Computed values

In2GaAs3 (P3m1), (11-20) surface, 8.4 Å film by r2SCAN meta-GGA → ionization potential 5.17 eV
monoclinic Ga₂N₃Sc (Cm) by MACE-MPA-0 (machine-learned potential) → bulk modulus 130 GPa
monoclinic Cu₂S₂Se₂W (P2), two-dimensional structure, 2-layer by PET-OMat-S+D3(BJ) (machine-learned potential) → cleavage energy 0.46 J/m²
tetragonal GeHfO₈Zr₂ (I-4), N_O (3-fold site), substituted fraction x = 1/16 by DFT (PBEsol) → net spin moment of the cell 0.999 μB
rhombohedral Ba₂ClP (R-3m), (11-20)-oriented surface, 6.9 Å thick film by r2SCAN meta-GGA → ionization potential 2.90 eV
monoclinic ordered Ti₀.₆Zr₀.₄N (C2/m) by PET-OMat-S (machine-learned potential) → shear modulus (Hill average) 133.5 GPa, Young's modulus (Hill average) 339.7 GPa, highest zone-centre vibration of the computed cell 589.4 cm⁻¹, Poisson's ratio (Hill average) 0.273, longitudinal speed of sound in a polycrystal 8.347 km/s, transverse speed of sound in a polycrystal 4.667 km/s
tetragonal BNi₂ (I4/mcm), (101)-oriented surface, 6.4 Å thick film by DFT (PBE) (remark: doubtful: it includes the strain energy of another functional's geometry) → surface energy 2.24 J/m²
HInO2 (Pmn21), neutral In vacancy, 32-atom cell by rSCAN → net spin moment of the cell 3 μB, largest spin moment on one atom 0.695 μB